formula & theory & result \\
\hline
substitutional Al on Si site 7 (6 Ti and 2 Si neighbors) in the film of the amorphous Ti₀.₅₀Si₀.₅₀/Si contact (sample 1) & r2SCAN (our DFT code, unrelaxed) & ΔE_seg (bulk reference) -0.828 eV; electron injection barrier shift 0.0165 eV \\
O on Os(0001) under -1% strain & HSE06 (our DFT code) & oxygen adsorption energy (θ = 1/4 ML) -2.36 eV; adsorption energy of oxygen on increasing the coverage from 1/4 to 1/2 ML -1.98 eV; ΔΦ at 1/4 ML 0.02 eV \\
S hopping along Si³⁺-Se(for O)-Si⁴⁺ at a Si(111)/SiO2 interface, model A (across 20: Si-O-Si 140°) & PET-MAD (a learned potential) & final-state energy relative to the initial state of the hop -0.0336 eV; Em 1.47 eV \\
Σ17(410) grain boundary in Cu with vacancies at both the loose site and the tight site & PET-MAD (a learned potential, grain ang: 16, relaxed ang: 12) & segregation energy per defect -0.735 eV; grain-boundary free volume 0.447 Å \\
oxygen on a monolayer of Pt on Au(111) at -2% strain & BEEF-vdW (Quantum ESPRESSO) & oxygen adsorption energy (θ = 1/4 ML) -1.30 eV; adsorption energy of oxygen on increasing the coverage from 1/4 to 1/2 ML -0.603 eV; E_ads(O) from 1/2 to 1 ML 0.635 eV; ΔΦ at 1/4 ML -0.10 eV; perpendicular O vibrational frequency at 1/4 ML 417 cm⁻¹ \\
substitutional indium impurity at the a-Ti₀.₅₀(Si,Ge)0.50-on-Si₀.₅Ge₀.₅ contact (sample 9, atomic plane 3, Si site 2, first shell of 2 Ge and 2 Si) & PET-MAD (a learned potential, unrelaxed) & ΔE_seg (bulk reference) -0.408 eV \\
atomic oxygen on the Pt monolayer supported on Pd(111) & HSE06 (our DFT code) & oxygen adsorption energy (θ = 1/4 ML) -1.02 eV; adsorption energy of oxygen on increasing the coverage from 1/4 to 1/2 ML -0.434 eV; E_ads(O) from 1/2 to 1 ML 0.813 eV; ΔΦ at 1/4 ML 0.16 eV \\
(101̄2) grain boundary in ruthenium with sulfur replacing the host atom at the more open site & PET-MAD (a learned potential) & segregation energy per defect -0.202 eV; interfacial energy of the grain boundary 0.55 J/m2; grain-boundary free volume 1.11 Å \\
oxygen adsorbed on Pt(111) & r2SCAN (our DFT code, four layers) & oxygen adsorption energy (θ = 1/4 ML) -1.22 eV; adsorption energy of oxygen on increasing the coverage from 1/4 to 1/2 ML -0.682 eV; E_ads(O) from 1/2 to 1 ML 0.524 eV; ΔΦ at 1/4 ML 0.09 eV; perpendicular O vibrational frequency at 1/4 ML 471 cm⁻¹ \\
Σ3(112) GB of Mo with C_i at site 1 and S_i at site 2 (2× cell) & PET-MAD (a learned potential) & segregation energy per defect -0.61 eV; interfacial energy of the grain boundary -0.217 J/m2; grain-boundary free volume 0.870 Å \\
O on Sc(0001) under +0.7% strain & PET-MAD (a learned potential) & oxygen adsorption energy (θ = 1/4 ML) -7.58 eV; adsorption energy of oxygen on increasing the coverage from 1/4 to 1/2 ML -7.21 eV; E_ads(O) from 1/2 to 1 ML -7.21 eV; perpendicular O vibrational frequency at 1/4 ML 396 cm⁻¹ \\
Σ5(210) copper grain boundary with carbon segregated to interstitial site 2 and sulfur to the compressed substitutional site & LDA (SIESTA, on a learned potential's structure, single-ζ) & specific GB resistivity γ 2.400 fΩ m² \\
H₃Si-SiH₃ bond activation by insertion of SnCl₂ & OrbMol (a learned potential, on PBE0 structures) & E(TS) − E(separated reactants) for insertion 162.33 kJ/mol; energy of reaction -27.09 kJ/mol; singlet-triplet energy difference of the attacking reactant 193.55 kJ/mol \\
Ga for Ge in the film (site 13, with 8 Ti and 1 Si as neighbours) at a contact of amorphous Ti0.50(Si,Ge)0.50 on Si0.5Ge0.5, sample 3 & HSE06 (VASP, unrelaxed) & ΔE_seg (bulk reference) -0.305 eV; electron injection barrier shift -0.0215 eV \\
oxygen on the (0001) face of cobalt after a 3-langmuir dose of O₂ at 300 K & kinetic Monte Carlo on BEEF-vdW (Quantum ESPRESSO) & O* coverage 0.33 ML \\
Si(110)/SiO₂ interfacial Al migration (charge +1, path Si⁰-Si³⁺-O, model C, entry no. 9, r(Si-Si) = 2.34 Å, θ(Si-O-Si) = 134°) & PET-MAD (a learned potential) & final-state energy relative to the initial state of the hop -0.520 eV; Em 0.746 eV \\
S for Si in the film (site 8, with 5 Ti and 3 Si as neighbours) at a contact of amorphous Ti0.50Si0.50 on Si, wide sample 9 & a tunnelling model on HSE06 + spin-orbit coupling & log10(ρc [Ω·cm²]) -8.98 \\
N jump along the O-Si⁴⁺-O unit at site 10, with Si-O-Si bond angles of 137° and 121°, in model B of the SiO₂/Si(001) interface & r2SCAN (VASP, relaxed, arrangements: 3, test path: True) & final-state energy relative to the initial state of the hop 1.57 eV; Em 2.43 eV \\
O/Al(1 ML)/Ti(0001) (ε = -4.5%) & PET-MAD (a learned potential) & oxygen adsorption energy (θ = 1/4 ML) -5.32 eV; adsorption energy of oxygen on increasing the coverage from 1/4 to 1/2 ML -5.44 eV; E_ads(O) from 1/2 to 1 ML -6.09 eV; perpendicular O vibrational frequency at 1/4 ML 385 cm⁻¹ \\
H₃Si-SiH₃ bond activation by insertion of GeH₂ & HSE06 (Psi4) & E(TS) − E(separated reactants) for insertion 5.44 kJ/mol; energy of reaction -178.50 kJ/mol; singlet-triplet energy difference of the attacking reactant 104.18 kJ/mol \\
Cu Σ5(210) grain boundary with substitutional Si at the tight site in a 2-fold supercell & PET-MAD (a learned potential) & segregation energy per defect -0.00126 eV; interfacial energy of the grain boundary 0.971 J/m2; grain-boundary free volume 0.737 Å \\
3-fold supercell of the Σ11(113) grain boundary in copper with sulfur replacing the host atom at the most spacious site & LDA (Quantum ESPRESSO, on a learned potential's structure) & segregation energy per defect -0.18 eV \\
W Σ3(111) GB + B (interstitial, site 1) & r2SCAN (our DFT code, on a learned potential's structure, coarse mesh) & segregation energy per defect -2.94 eV; interfacial energy of the grain boundary -0.0162 J/m2 \\
O on Pt/Ag/Pt(111) (ε = +6%) & r2SCAN (VASP, four layers) & oxygen adsorption energy (θ = 1/4 ML) -2.02 eV; ΔΦ at 1/4 ML -0.20 eV; perpendicular O vibrational frequency at 1/4 ML 356 cm⁻¹ \\
W Σ3(111) GB + C (interstitial, site 1) & r2SCAN (CP2K, on a learned potential's structure) & specific GB resistivity γ 1.860 fΩ m² \\
substitutional As on Ge site 12 (7 Ti neighbors) in the amorphous Ti₀.₅₀Ge₀.₅₀ contact film on Ge (sample 2) & r2SCAN (VASP, relaxed) & ΔE_seg (bulk reference) -1.51 eV; electron injection barrier shift 0.00992 eV; ΔV on dopant incorporation -0.292 Å³ \\
a Σ27(115) grain boundary in Cu with C in hole 1, in a 2-fold cell & r2SCAN (our DFT code, relaxing) & segregation energy per defect -0.975 eV; interfacial energy of the grain boundary 0.323 J/m2; grain-boundary free volume 0.305 Å \\
H hopping along Si³⁺-Si³⁺-O at a Si(110)/SiO2 interface, model H (entry 10: Si-Si 2.32 Å, Si-O-Si 122°) at +3.0% strain & PET-MAD (a learned potential) & final-state energy relative to the initial state of the hop -1.03 eV; Em 2.11 eV \\
O on Re(0001) under +2% strain & PET-MAD (a learned potential) & oxygen adsorption energy (θ = 1/4 ML) -5.08 eV; adsorption energy of oxygen on increasing the coverage from 1/4 to 1/2 ML -4.87 eV; E_ads(O) from 1/2 to 1 ML -3.93 eV; perpendicular O vibrational frequency at 1/4 ML 531 cm⁻¹ \\
interface sample 1 of amorphous Ti₀.₆₂(Si,Ge)0.38 on Si₀.₅Ge₀.₅ with the Si atom at site 4 in layer 1 (2 Ti and 3 Ge neighbours) replaced by Sb & r2SCAN (VASP, relaxed, spin orbit: False) & ΔE_seg (bulk reference) -1.45 eV; electron injection barrier shift -0.156 eV; ΔV on dopant incorporation 8.14 Å³ \\
(111) twist boundary (Σ7 CSL) of Ir with Si solute occupying the large-volume host site & PET-MAD (a learned potential) & segregation energy per defect -0.571 eV; grain-boundary free volume 0.389 Å \\
-1.2%-strained Si(110)/SiO₂ interface model A with Ga migrating across site 1 on the Si³⁺–O–Si⁴⁺ path (θ(Si–O–Si) = 125°, total charge +1) & PET-MAD (a learned potential) & final-state energy relative to the initial state of the hop 0.403 eV; Em 0.617 eV \\